Calculated properties

Task: estimate the PBEsol ΔSCF on r2SCAN+rVV10 geometries result for a surface Zr atom (bonded to 6 O, and to F and C of the adsorbate; 1.2 Å below the adsorbate-free surface's top heavy atom) beside reacted hexafluorobutadiene (split into C4F4 (on O and Zr) and 2 × F (on Zr)) on bare monoclinic ZrO2(-111) (coverage 0.75 per nm²) (remark: its lab check passed, but had no case like this; other products may be lower; less sure for a transition metal in a compound).
Answer: Zr 3d5/2 relative binding energy (substrate line set to zero) -0.01 eV